{"compound": "CuAgAuZn", "space_group": "I-4m2", "method": "r²SCAN", "Cu-3d N(E_F) per eV per Cu atom": 0.087, "Ag-4d N(E_F) per eV per Ag atom": 0.046, "Au-5d N(E_F) per eV per Au atom": 0.068, "Zn-3d N(E_F) per eV per Zn atom": 0.005}
{"compound": "TbCu4Al8", "space_group": "#139", "method": "r²SCAN", "lightness in the CIE L*a*b* color space": 84, "redness (a*)": 0.00, "b* value": -2, "CIE 1976 a,b chroma": 2}